Simulation summary

Within optB88-vdW//rev-vdW-DF2, SiH3I* ⟶ SiH3* + I* at the Si-terminated (011) facet of RhSi (MnP structure type, lattice constants b < a < c) (remark: the same calculation in rev-vdW-DF2 missed its lab check; no saddle was found on the path) is found to have an E_max(proposed path) − E(gas-phase reactant) of -0.58 eV. gaseous CH2NMe2 (name: dimethylaminomethyl radical) was studied in B2GP-PLYP-D3(BJ)//ωB97X-D3(BJ) (remark: the ion is at best metastable), where its electron affinity E(optimized neutral) − E(optimized anion) equals -0.37 eV. Within LC-ωPBE-D3(BJ)/SMD//B3LYP-D4, the breaking of the Si-N bond in a cluster model of SiCN, Si(NH2)3-NHSi(CH3)3, by HF with H3O⁺ participation in the aqueous phase (3 further explicit waters, etchant at 1 mol/L, its parts already together, an alternative to the lowest path found, associative path) (remark: this method missed its lab check; ωB97M-V's Si-N barriers are far below those from measured etch rates) is found to have a ΔG‡ at 25 °C (maximum rise in G from the reactants or any prior minimum) of 57.1 kJ/mol. the gas-phase reaction Co(acac)3 + NH3 → Co(NH2)(acac)2 + Hacac (acac: acetylacetonato) was studied in ωB97M(2)//PBE0-D3(BJ) (remark: not checked against measurements; the saddle lies below the separated products; the products need a change of spin; a lower saddle may have been missed; the barrier from the reactants' complex may be much higher), where its ΔH‡ (298 K), one step, relative to separated reactants equals 111.5 kJ/mol.